Computed values

W (tungsten) [Im-3m], random substitution of tungsten by iridium, 12.0 per 100 lattice sites; PBEsol; root-mean-square displacement of the atoms from their lattice sites 0.08 Å; largest principal strain against the perfect crystal at equal volume (in any cell, uncertain by up to 2 points) 0.3 %